Simulation summary

r²SCAN+rVV10 run on RbCeCuSe3 in Cmcm finished: per-atom electron population of the occupied Rb(4p) states = 6.0, Rb 4p-band center vs. VBM (occupied states) = -10.55 eV, per-atom electron population of the occupied Ce(5d) states = 2.2, per-atom electron population of the occupied Ce(4f) states = 1.1, Ce 4f-band center vs. VBM (occupied states) = -0.74 eV, per-atom electron population of the occupied Cu(3d) states = 9.7
r²SCAN+rVV10 run on La2CuBi4 in P-4m2 finished: modulus of the copper nuclear quadrupole coupling e²Qq/h = 5.26 MHz, highest NQR transition frequency for Cu = 2.63 MHz
r²SCAN run on MgRh2Ge in P4/mmm finished: absorption cross section per particle volume (C_abs/V) for a small sphere immersed in water, 400 to 700 nm = 14 μm²/μm³, absorption cross section per particle volume (C_abs/V) for a small sphere immersed in water, 700 to 1350 nm = 6.2 μm²/μm³
r²SCAN+rVV10 shifted to the HSE06 gap run on CsKLi2Se2 in P4mm finished: ordinary refractive index at 589 nm = 2.09, refractive index n_c at 589 nm = 2.12
r²SCAN run on Mg8NiCu2 in C2/m finished: reflectivity (450 nm) = 77 %, reflectivity (550 nm) = 77 %, reflectivity (633 nm) = 78 %, reflectivity (650 nm) = 78 %
r²SCAN run on CaGa2O4 in Fd-3m finished: ΔE_hull = 93 meV/atom, cohesive energy = 5.10 eV per atom, density ρ = 4.93 g cm⁻³
r²SCAN + SOC run on Ba2ZrTiO6 in Fm-3m finished: spin-orbit-induced spin splitting in the valence band = 0.00 meV, spin-splitting coefficient α_VB = 0.00 eV Å, CB split-off energy = 0.039 eV, conduction-electron spin splitting = 0.00 meV, conduction-band spin-splitting coefficient α = 0.00 eV Å
r²SCAN+U run on Na3MnCl6 in P2_1/c finished: depth of the other spin channel's band edge below the valence band maximum = 0.51 eV, conduction band edge splitting ΔE_c between spin channels = 2.61 eV